DFT results

- monoclinic ScVSiGe (space group Pm), 1:1 superlattice: PBE average distance from Ge to its 9 nearest neighbors 2.659 Å, average distance from Si to its 9 nearest neighbors 2.651 Å
- Ti2Zr2SiGe (space group C2/m), 2 + 2 superlattice: PBEsol average distance from Ge to its 9 nearest neighbors 2.755 Å, average distance from Si to its 9 nearest neighbors 2.732 Å